First-principles data

an Er₂Pt contact to GaAs(001) was studied in r2SCAN meta-GGA, where its interface energy equals -1.03 J/m2.